Calculated properties

* Al7 B1 N8 (space group Cm), tantalum substituting for boron, chemically ordered alloy: r²SCAN with HSE06 band edges (remark: spin-orbit coupling matters here, and is left out; less sure for a partly filled d or f shell; the carriers may be the host's own; a charge may not be stable; the host's gap may be too narrow) (0/-) defect level above the top of the valence band 4.82 eV, (0/-) defect level below the bottom of the conduction band 0.26 eV